Computed values

Formula, Space group, Case, Theory, Formation enthalpy [eV]
YRh₂B₂C, I4/mmm, "neutral Rh vacancy (V(Rh)), Rh-rich chemical potentials", DFT-r2SCAN, 1.48
NdMg2Pd9, P4/mmm, "neutral Nd vacancy, Nd-rich", DFT-r2SCAN, 4.63
Mg₈Rh₄B, Fd3̄m, "neutral Mg vacancy (V(Mg)), Wyckoff site 48f, x = 0.42, y = 0.12, z = 0.12, Mg-rich chemical potential", DFT-r2SCAN, 2.06
wolframite InTaO₄, -, "neutral O vacancy (V(O)), Wyckoff position 4g (0.29, 0.4, 0.06), O-rich limit", DFT-r2SCAN, 5.11
Mn4GaGeC2, P-6m2, "neutral Ga vacancy, Ga-rich", DFT-r2SCAN, 1.94
TiGeTe6, C2/m, "neutral Ti vacancy, Ti-rich", r2SCAN+rVV10, 4.03
orthorhombic La₂TiO₅, -, "neutral O vacancy (V(O)), O-rich growth conditions, 4c site at fractional coordinates (0.26, 0.25, 0.38)", DFT-r2SCAN, 5.84
Sc₃Cu₂Al, P4/mmm, "neutral Sc vacancy (V(Sc)), Wyckoff position 2g (0, 0, 0.32), Sc-rich limit", DFT-r2SCAN, 2.13
Ba₃SiO₅, I4/mcm, "neutral Si vacancy (V(Si)), Si-rich chemical potentials", DFT-r2SCAN, 12.99
ordered Mg₀.₅Hg₀.₅Te, R3m, "neutral Hg vacancy (V(Hg)), Hg-rich chemical potentials", r2SCAN+rVV10, 1.82
MgPt₅P, P4/mmm, "neutral Pt vacancy (V(Pt)), under Pt-rich conditions, 4i site with fractional coordinates 0, 0.5, 0.29", DFT-r2SCAN, 1.27
InCrO3, Pnma, "neutral Cr vacancy, Cr-rich", r2SCAN+U, 7.55